Computed values

Task: estimate the rev-vdW-DF2 with spin-orbit coupling result for an AbC AcB-stacked antiparallel heterobilayer of MgBr2 on ZrSe2 (stacking listed bottom to top, anions in uppercase, layers strained to a common in-plane lattice constant) (remark: not checked against measurements).
Answer: valence band maximum relative to the vacuum above (at Γ) -5.505 eV, share of the valence band maximum on layer 1 from the bottom 100 %, share of the valence band maximum on layer 2 from the bottom 0.00 %, conduction band minimum relative to the vacuum above (at M) -5.173 eV, share of the conduction band minimum on layer 1 from the bottom 100 % and share of the conduction band minimum on layer 2 from the bottom 0.00 %

Q: What does rev-vdW-DF2 give for a 5-layer stack of H-MoTe2 in AbA BcB AbA BcB CaC stacking (anion positions in capital letters, lowest atomic plane first) (remark: not checked against measurements)?
A: The valence band maximum relative to the vacuum above is -5.060 eV and the conduction band minimum relative to the vacuum above is -4.248 eV.

Task: estimate the rev-vdW-DF2 with spin-orbit coupling result for monolayer SnSe2 on a polar monolayer of α-In2Se3-type In2Te3 (2×2 on √3×√3 cells, rotated by 30°, the polar layer strained to fit, the polar layer's dipole away from SnSe2, which lies on its sixfold side) (remark: not checked against measurements).
Answer: valence band maximum relative to the vacuum above (at Γ in the supercell's folded zone) -5.794 eV, share of the valence band maximum on layer 1 from the bottom 99 %, share of the valence band maximum on layer 2 from the bottom 1 %, conduction band minimum relative to the vacuum above (at Γ in the supercell's folded zone) -5.481 eV, share of the conduction band minimum on layer 1 from the bottom 2 % and share of the conduction band minimum on layer 2 from the bottom 98 %

Q: What does HSE06 on r2SCAN+rVV10 geometries give for a CuInP2S6-type monolayer of CuInP2Se6 (at +2% biaxial strain, relaxed from a polar start, dipole pointing up) (remark: not checked against measurements)?
A: The valence band maximum relative to the vacuum above (at K) is -6.144 eV and the conduction band minimum relative to the vacuum above (at Γ) is -4.289 eV.